According to PBE, CuGaSiO4 in Cc (-1% (001) biaxial strain) has a m_e* of 1.41 m₀. At the PBE+U level, KYTi2O6 in I-42m shows a m_e* of 1.51 m₀. According to rev-vdW-DF2, a 2D sheet of SnGeSe2 (strained +3.6% along both in-plane axes) (remark: doubtful) has a m_e* of 0.28 m₀. At the GFN1-xTB (tight binding) level, B4N3P in R-3m shows a m_e* of 1.03 m₀. At the PBE+D3(BJ) level, In3GaSe4 in P3m1 shows a m_e* of 0.07 m₀. According to GLLB-SC, LiAgNb2O6 in R3 has a m_e* of 2.04 m₀. According to PBEsol, SrBaHf2O6 in Fm-3m has a m_e* of 0.46 m₀. At the LAK level, SrAgSH in P4/nmm shows a m_e* of 0.34 m₀. According to LDA, Cd2AlIn3O8 in R-3m (+3.6% (0001) biaxial strain) has a m_e* of 0.14 m₀. According to PBEsol, HfSiN2O in Cm has a m_e* of 0.99 m₀. According to PBE, Li2SrSnS4 in I-42m (remark: doubtful) has a m_e* of 0.49 m₀. At the PBEsol level, vacancy-ordered double perovskite cesium hexachlorotitanate (at p = 1.5 GPa) shows a m_e* of 2.13 m₀. At the PBE level, Zn2NBr in Pnma (-2.4% biaxial strain in the (100) plane) shows a m_e* of 0.22 m₀. According to PBE+D3(BJ), In4Ga4SSe7 in P3m1 has a m_e* of 0.09 m₀. At the PW91 level, In2GaAl3P6 in Cm (remark: doubtful) shows a m_e* of 0.35 m₀. At the PBE+D3(BJ) level, HfPtS4 in P2/m shows a m_e* of 0.44 m₀.